Calculated properties

C-decorated Σ5 (310)[001] symmetric tilt GB in face-centred cubic Rh, solute concentration per unit boundary area: 1.09 nm⁻² / r2SCAN (remark: this method missed its lab check) / E_seg at the most stable site (reference: most stable site in bulk Rh, negative = bound): -0.87 eV